DFT results

- trigonal Ni₂SbTe [P-3m1]: r²SCAN+rVV10 reflectance (450 nm) 47 %, reflectance (550 nm) 49 %, reflectance (633 nm) 60 %, reflectance (650 nm) 61 %
- orthorhombic TaPt₂ [Cmcm]: r²SCAN electrons per atom (filled shells, Ta 5d) 3.8, band centre from the Fermi level (filled shells, Ta 5d) -3.57 eV, electrons per atom (filled shells, Pt 5d) 8.9, band centre from the Fermi level (filled shells, Pt 5d) -3.88 eV
- Sm3Cu3Sb4 [I-43d]: HSE06 (remark: 4f levels left out) calculated band gap 0.5 eV
- rhombohedral Y₂Hf₃Zn₂ [R3m]: r²SCAN interband ε2 (3 eV) 17, interband ε2 (5 eV) 6.8